Calculated properties

amorphous In-Ga-Zn oxide (In:Ga:Zn = 2:2:1), O atom (bonded to 1 In and 2 Ga at 1.82 to 2.24 Å), defect-free, quenched sample 2; r2SCAN with semicore states (remark: such values missed their lab check; a learned potential made the glass); ¹⁷O quadrupolar coupling constant C_Q 4.52 MHz
low-density amorphous structure of InGaZnO4 at 4.75 grams per cubic centimetre, O atom (bonded to 2 Ga and 1 Zn; 3.84 Å from the defect) at interstitial H (charge +1; as a hydroxyl; nearest metals Zn at 2.4 Å, Ga at 2.5 Å, Ga at 2.6 Å, In at 2.8 Å and In at 3.0 Å); DFT-r2SCAN (remark: such values missed their lab check; a learned potential made the glass; includes a lasting rearrangement of the glass); ¹⁷O quadrupolar coupling constant C_Q 4.68 MHz; EFG tensor asymmetry 0.70
amorphous In-Zn-O with In:Zn = 1:1, O atom (bonded to 3 In and 1 Zn; 2.74 Å from the defect) at an O vacancy (charge 0; the missing O was bonded to 2 In and 1 Zn; nearest metals In at 1.7 Å, Zn at 1.7 Å, In at 1.8 Å, Zn at 3.4 Å and Zn at 3.5 Å); DFT-r2SCAN (remark: such values missed their lab check; a learned potential made the glass); ¹⁷O quadrupolar coupling constant C_Q 4.49 MHz; EFG tensor asymmetry 0.33
amorphous In-Ga-Zn oxide (In:Ga:Zn = 1:1:2), O atom (bonded to 3 In and 1 Ga; to 2 In and 1 Ga without the defect; 2.59 Å from the defect) at interstitial H (charge -1; as a hydroxyl; nearest metals Ga at 2.3 Å, Zn at 2.4 Å, Zn at 2.5 Å, Ga at 2.6 Å and In at 2.8 Å); DFT-r2SCAN (remark: such values missed their lab check; a learned potential made the glass; metals trap two of the electrons, and in HSE06 such forms are almost never as stable as charge +1; includes a lasting rearrangement of the glass); ¹⁷O quadrupolar coupling constant C_Q 3.35 MHz; EFG tensor asymmetry 0.55
amorphous In-Ga-Zn oxide (In:Ga:Zn = 1:3:2), O atom (bonded to 2 Ga and 1 Zn; 2.64 Å from the defect) at an O vacancy (charge +2; the missing O was bonded to 2 In and 1 Ga; nearest metals Ga at 2.0 Å, Ga at 2.4 Å, In at 2.4 Å, In at 3.0 Å and Ga at 3.0 Å); DFT-r2SCAN (remark: such values missed their lab check; a learned potential made the glass; includes a lasting rearrangement of the glass); ¹⁷O quadrupolar coupling constant C_Q 4.50 MHz; EFG tensor asymmetry 0.73
amorphous In-Zn oxide (In:Zn = 1:3), O atom (bonded to 2 In and 2 Zn; 3.64 Å from the defect) at interstitial H (charge -1; as H on metal; nearest metals Zn at 1.7 Å, Zn at 1.8 Å, Zn at 2.5 Å, Zn at 2.6 Å and Zn at 3.0 Å); LAK on r2SCAN geometries (remark: such values missed their lab check; a learned potential made the glass; usually not the lowest form at this charge; includes a lasting rearrangement of the glass; the sign means little, as η is near 1); ¹⁷O quadrupolar coupling constant C_Q -2.70 MHz
amorphous In-Ga-Zn-O (In:Ga:Zn = 2:3:1), O atom (bonded to 1 In and 2 Ga at 1.85 to 2.15 Å), melt-quench model no. 1, without defects; DFT-r2SCAN (remark: such values missed their lab check; a learned potential made the glass); ¹⁷O quadrupolar coupling constant C_Q 4.93 MHz; EFG tensor asymmetry 0.21
non-crystalline Ga2O3, O atom (neighbours Ga at 1.80 Å (which has 4 O), Ga at 1.82 Å (4 O), Ga at 2.34 Å (4 O); 3.01 Å from the defect) at an O vacancy (charge 0; the missing O was bonded to 3 Ga; nearest metals Ga at 1.1 Å, Ga at 1.7 Å, Ga at 2.6 Å, Ga at 3.1 Å and Ga at 3.5 Å); DFT-r2SCAN (remark: such values missed their lab check; a learned potential made the glass); ¹⁷O quadrupolar coupling constant C_Q 5.57 MHz; EFG tensor asymmetry 0.72
amorphous In-Ga-Zn-O (In:Ga:Zn = 3:1:1), O atom (bonded to 1 In, 2 Ga and 1 Zn at 1.94 to 2.25 Å), melt-quench model no. 1, without defects; r2SCAN with semicore states (remark: such values missed their lab check; a learned potential made the glass); ¹⁷O quadrupolar coupling constant C_Q 1.53 MHz
amorphous In-Ga-Zn-O (In:Ga:Zn = 1:3:6), O atom (bonded to 1 In and 3 Zn; 3.90 Å from the defect) at interstitial H (charge -1; as a hydroxyl; nearest metals Ga at 2.4 Å, Zn at 2.6 Å, In at 2.7 Å, In at 2.7 Å and Zn at 3.0 Å); HSE06 on r2SCAN geometries (remark: such values missed their lab check; a learned potential made the glass; metals trap two of the electrons, and in HSE06 such forms are almost never as stable as charge +1); ¹⁷O quadrupolar coupling constant C_Q 1.39 MHz
amorphous In-Ga-Zn-O (In:Ga:Zn = 5:1:3), O atom (bonded to 2 In and 2 Zn at 1.91 to 2.35 Å), melt-quench model no. 1, without defects; r2SCAN with semicore states (remark: such values missed their lab check; a learned potential made the glass); ¹⁷O quadrupolar coupling constant C_Q 3.55 MHz
amorphous Ga-Zn-O with Ga:Zn = 1:5, O atom (bonded to 1 Ga and 2 Zn; 3.60 Å from the defect) at interstitial H (charge +1; as a hydroxyl; nearest metals Zn at 2.4 Å, Zn at 2.4 Å, Zn at 2.6 Å, Zn at 2.8 Å and Zn at 2.8 Å); LAK on r2SCAN geometries (remark: such values missed their lab check; a learned potential made the glass; includes a lasting rearrangement of the glass); ¹⁷O quadrupolar coupling constant C_Q 3.89 MHz